{"compound": "CuFeO12V4", "space_group": "C2", "method": "r2SCAN+U", "m_h* along c [m_e]": 20, "b-axis hole effective mass [m_e]": 36, "hole effective mass perpendicular to the bc plane [m_e]": 49}
{"compound": "ordered BaCd0.5Zn0.5OTe", "space_group": "P3m1", "method": "r2SCAN+rVV10", "hole effective mass in the ab plane [m_e]": 0.53, "m_h* along c [m_e]": 22}